* Ni2SrSi2N (I4/mmm), Ba_Sr, 1 out of 5: GGA-PBEsol density of states within about 0.4 eV of the Fermi level 0.362 states/eV per atom
* (100)-oriented SnAuPd4 surface (C2/m), film thickness 12.5 Å: rev-vdW-DF2 density of states within about 0.2 eV of the Fermi level 0.466 states/eV per atom